DFT results

Task: estimate the DFT-r2SCAN result for Sc₃TiNi₈ (space group R3m).
Answer: interband ε2 (0.5 eV) 111, interband ε2 (0.75 eV) 67, interband ε2 (1 eV) 51, interband ε2 (1.25 eV) 50, interband ε2 (1.5 eV) 48 and interband ε2 (2 eV) 20

Task: estimate the DFT-r2SCAN result for Hf₂AuAl₂ (space group C2/m).
Answer: interband ε2 (3 eV) 11 and interband ε2 (5 eV) 11

Task: estimate the DFT-r2SCAN result for LaAgAl (space group Imm2).
Answer: interband ε2 (0.5 eV) 47, interband ε2 (0.75 eV) 50, interband ε2 (1 eV) 35, interband ε2 (1.25 eV) 32, interband ε2 (1.5 eV) 26 and interband ε2 (2 eV) 20

Q: What does DFT-r2SCAN give for BaHf₂CuAs₄ (space group Cmcm)?
A: The interband ε2 (0.5 eV) is 20, the interband ε2 (0.75 eV) is 14, the interband ε2 (1 eV) is 14, the interband ε2 (1.25 eV) is 11, the interband ε2 (1.5 eV) is 12 and the interband ε2 (2 eV) is 16.

Q: What does DFT-r2SCAN give for MgRhSn (space group P-62m)?
A: The interband ε2 (3 eV) is 8.9 and the interband ε2 (5 eV) is 7.6.

Task: estimate the DFT-r2SCAN result for La₃Rh₄Sn₄ (space group I-43m).
Answer: interband ε2 (0.5 eV) 40, interband ε2 (0.75 eV) 32, interband ε2 (1 eV) 34, interband ε2 (1.25 eV) 27, interband ε2 (1.5 eV) 30 and interband ε2 (2 eV) 21

Task: estimate the DFT-r2SCAN result for Heusler YAu2In (space group Fm-3m).
Answer: interband ε2 (0.5 eV) 21, interband ε2 (0.75 eV) 47, interband ε2 (1 eV) 46, interband ε2 (1.25 eV) 39, interband ε2 (1.5 eV) 33 and interband ε2 (2 eV) 10

Q: What does DFT-r2SCAN give for CaScPd₂As₂ (space group P6₃/mmc)?
A: The interband ε2 (3 eV) is 11 and the interband ε2 (5 eV) is 7.3.

Q: What does DFT-r2SCAN give for NiAuGe₂ (space group P-3m1)?
A: The interband ε2 (3 eV) is 14 and the interband ε2 (5 eV) is 7.0.

Q: What does DFT-r2SCAN give for Ba₇Ir₁₂B₁₂ (space group R-3m)?
A: The interband ε2 (0.5 eV) is 26, the interband ε2 (0.75 eV) is 17, the interband ε2 (1 eV) is 9.8, the interband ε2 (1.25 eV) is 7.8, the interband ε2 (1.5 eV) is 11 and the interband ε2 (2 eV) is 13.

Q: What does DFT-r2SCAN give for ZrRuRhZn (space group Pmmm)?
A: The interband ε2 (0.5 eV) is 55, the interband ε2 (0.75 eV) is 33, the interband ε2 (1 eV) is 20, the interband ε2 (1.25 eV) is 19, the interband ε2 (1.5 eV) is 15 and the interband ε2 (2 eV) is 19.

Q: What does DFT-r2SCAN give for Ti6CN5 (space group C2/m)?
A: The interband ε2 (3 eV) is 5.1 and the interband ε2 (5 eV) is 9.6.

Q: What does DFT-r2SCAN give for Ti₆FeTe₂ (space group P-62m)?
A: The interband ε2 (3 eV) is 19 and the interband ε2 (5 eV) is 7.4.

Q: What does DFT-r2SCAN give for Ag₃Ga₄ (space group P-1)?
A: The interband ε2 (3 eV) is 11 and the interband ε2 (5 eV) is 3.4.

Q: What does DFT-r2SCAN give for Au₆Zn₅ (space group Immm)?
A: The interband ε2 (3 eV) is 7.9 and the interband ε2 (5 eV) is 3.8.

Task: estimate the DFT-r2SCAN result for Sr₂Ni₄ZnAs₃ (space group P-4m2).
Answer: interband ε2 (0.5 eV) 39, interband ε2 (0.75 eV) 26, interband ε2 (1 eV) 23, interband ε2 (1.25 eV) 20, interband ε2 (1.5 eV) 16 and interband ε2 (2 eV) 12